First-principles data

At the r²SCAN level, LaRh2SnAs in No. 129 shows an electronic density of states at the Fermi level N(EF) of 0.42 per eV per atom. At the r2SCAN+rVV10 level, Ba2InBiAs in No. 11 shows an electronic density of states at the Fermi level N(EF) of 0.44 per eV per atom. According to r²SCAN, Ag3Ga4 in No. 2 has an electronic density of states at the Fermi level N(EF) of 0.28 per eV per atom. At the r²SCAN level, Sc4AuSnN2 in No. 187 shows an electronic density of states at the Fermi level N(EF) of 0.36 per eV per atom. According to r²SCAN, BaSr2Ag9 in No. 166 has an electronic density of states at the Fermi level N(EF) of 0.45 per eV per atom. According to r²SCAN, FrPbSn in P4/nmm has an electronic density of states at the Fermi level N(EF) of 0.23 per eV per atom. According to r2SCAN+rVV10, RbKHg2As2 in No. 164 has an electronic density of states at the Fermi level N(EF) of 0.034 per eV per atom. According to r²SCAN, Ba5Rh2O9 in No. 150 has an electronic density of states at the Fermi level N(EF) of 0.40 per eV per atom. According to r²SCAN, Yb2RhRuO6 in No. 12 has an electronic density of states at the Fermi level N(EF) of 0.85 per eV per atom. According to r²SCAN, cementite (Fe3C) has an electronic density of states at the Fermi level N(EF) of 0.59 per eV per atom. At the r²SCAN level, La2MgSn9 in No. 123 shows an electronic density of states at the Fermi level N(EF) of 0.52 per eV per atom. At the r²SCAN level, Sc6Sb3AsSe2 in No. 12 shows an electronic density of states at the Fermi level N(EF) of 0.36 per eV per atom. At the r²SCAN level, Y2ScAgN in P4/mmm shows an electronic density of states at the Fermi level N(EF) of 0.46 per eV per atom. At the r²SCAN level, Mg2ZrIr in No. 216 shows an electronic density of states at the Fermi level N(EF) of 1.30 per eV per atom. At the r²SCAN level, LaAgZnGe2 in I-4m2 shows an electronic density of states at the Fermi level N(EF) of 0.48 per eV per atom. At the r²SCAN level, Y2ScIn2 in No. 71 shows an electronic density of states at the Fermi level N(EF) of 0.55 per eV per atom. At the r²SCAN level, NiPtCu2 in C2/m shows an electronic density of states at the Fermi level N(EF) of 0.46 per eV per atom. According to r²SCAN, Pt4Cu5Ag in Pmmm has an electronic density of states at the Fermi level N(EF) of 0.52 per eV per atom. At the r²SCAN level, La2RhPd3As4 in No. 115 shows an electronic density of states at the Fermi level N(EF) of 0.40 per eV per atom. At the r2SCAN+rVV10 level, CaZn3Sb3 in No. 176 shows an electronic density of states at the Fermi level N(EF) of 0.41 per eV per atom. At the r²SCAN level, Zr3Pt2AuAl3 in No. 189 shows an electronic density of states at the Fermi level N(EF) of 0.45 per eV per atom. According to r²SCAN, Ca3Ir2Ge4 in C2/m has an electronic density of states at the Fermi level N(EF) of 0.44 per eV per atom. According to r²SCAN, RhPt12In3 in No. 123 has an electronic density of states at the Fermi level N(EF) of 0.81 per eV per atom. According to r²SCAN, ScMoSi in No. 62 has an electronic density of states at the Fermi level N(EF) of 0.50 per eV per atom. At the r²SCAN level, MoPt2 in No. 63 shows an electronic density of states at the Fermi level N(EF) of 0.69 per eV per atom. According to r²SCAN, MgCoGa4 in No. 51 has an electronic density of states at the Fermi level N(EF) of 0.20 per eV per atom. At the r²SCAN level, AuIn8Sn2 in C2/m shows an electronic density of states at the Fermi level N(EF) of 0.43 per eV per atom. According to r²SCAN, Y2CuGe4 in No. 38 has an electronic density of states at the Fermi level N(EF) of 0.27 per eV per atom. According to r²SCAN, ZrCo4Sn6 in No. 121 has an electronic density of states at the Fermi level N(EF) of 0.49 per eV per atom. At the r²SCAN level, Ti2PdIn in No. 123 shows an electronic density of states at the Fermi level N(EF) of 0.66 per eV per atom. According to r²SCAN, BaMg2Si2 in No. 11 has an electronic density of states at the Fermi level N(EF) of 0.16 per eV per atom. According to r²SCAN, RhCu5Au4 in P4/mmm has an electronic density of states at the Fermi level N(EF) of 0.46 per eV per atom.